As<sub>2</sub>In<sub>6</sub>N<sub>3</sub>P (No. 157), (10-10)-oriented surface, 5.8 Å thick film by N12 -> electron affinity 4.28 eV
Ag<sub>3</sub>Al<sub>4</sub>GaSr<sub>2</sub> (No. 115), neutral gallium interstitial (Ga<sub>i</sub>), 30-atom cell, chemical potentials of the pure elements by DFT-LDA (remark: doubtful: it includes the strain energy of another functional's geometry) -> formation energy 0.51 eV
Cu<sub>4</sub>Hg<sub>2</sub>SSeSn<sub>2</sub>Te<sub>6</sub> (No. 8) by DFT-LDA (remark: doubtful: it includes the strain energy of another functional's geometry) -> energy of mixing from Cu2HgSnSeTe3 and Cu2HgSnSTe3 in the Cm structure 0.813 meV/atom
Pt<sub>3</sub>S<sub>4</sub>Se<sub>4</sub>V (No. 6), free-standing 2D crystal, 2-layer by vdW-DF -> largest spin moment on one atom 1.160 μB
LaO<sub>12</sub>Sb<sub>5</sub> (No. 166) by r2SCAN+rVV10 -> theoretical widest gap near the Fermi level 3.927 eV, theoretical gap between filled and empty levels 3.927 eV
CuInTe<sub>2</sub> (copper indium telluride) (No. 122), cadmium substituting for copper (Cd<sub>Cu</sub>), 1 out of 8 by r2SCAN meta-GGA -> lattice constant a 6.302 Å, lattice constant c 12.58 Å, mean distance from the doped site to its 4 nearest neighbours 2.829 Å, change in volume per atom 2.978 %
GaRu<sub>3</sub>Sc<sub>4</sub> (No. 166), (10-10)-oriented surface, 3.9 Å thick film by WC (remark: doubtful: it includes the strain energy of another functional's geometry) -> surface energy 1.95 J/m2
Au2In2SnBi (R3m), (11-20) surface, 6.9 Å film by HSEsol -> work function 4.34 eV
Ag<sub>2</sub>GeRb<sub>2</sub>S<sub>4</sub> (No. 15), arsenic substituting for sulfur (As<sub>S</sub>) (site 2 of 2), 1 out of 16 by r2SCAN+D3(BJ)-ATM -> net spin moment of the cell 1 μB, largest spin moment on one atom 0.317 μB
PtSe<sub>4</sub>Sn (No. 12), bismuth substituting for selenium (Bi<sub>Se</sub>) (next to 2 Pt and 1 Sn), 1 out of 24 by HSE06+D3(BJ) -> theoretical widest gap near the Fermi level 0.477 eV, theoretical gap between filled and empty levels 0.000 eV
Al<sub>3</sub>Au<sub>8</sub>La<sub>3</sub> (No. 2), neutral vacant gold site (Va<sub>Au</sub>) (site 4 of 4), calculated in a cell of 28 atoms by r2SCAN+SOC -> density of states within about 0.4 eV of the Fermi level 0.501 states/eV per atom
AgInSe<sub>2</sub> (silver indium diselenide) (No. 166), silicon substituting for silver (Si<sub>Ag</sub>), 1 out of 7 by DFT (PBEsol) -> density of states within about 0.4 eV of the Fermi level 0.200 states/eV per atom